First-principles data

DD-PBE0 on HSE06 geometries run on hafnium oxide (HfO2) (Pca2_1), Ti-Zr pair (Ti_Hf–Zr_Hf), charge +1, spin 1/2, about C1 symmetry, nucleus: Hf with 7 O at 2.09 to 2.23 Å, 2.14 Å from the atom with the most spin (remark: a lower, rearranged state exists; the electron may be partly the host's own) finished: Voronoi spin population of the atom = -0.008 electrons
HSE06 run on 4H-silicon carbide, P-O pair (P_C–O_i), 4H polytype, charge 0, spin 1/2, on the quasi-cubic site of C, about C1 symmetry, nucleus: Si with 1 O at 1.62 Å and 3 C at 1.85 to 1.89 Å, with the most spin (remark: this charge is never the stable one; probably depends on the cell's size; sensitive to the k-mesh) finished: Voronoi spin population of the atom = 0.153 electrons, s-orbital spin population in the atom's PAW sphere = 0.013 electrons, integrated p spin density inside the atomic PAW sphere = 0.043 electrons, d contribution to the site's PAW-sphere spin magnetisation = 0.015 electrons